First-principles data

| Compound | Symmetry | Method | Result |
|---|---|---|---|
| LaBiAl2O6 | R32 | GGA-PBE | calculated smallest direct gap 2.781 eV |
| lanthanum lutetium aluminum oxide (La2LuAlO6) | P4/mmm, #123 | AM05 | calculated band gap 1.3 eV |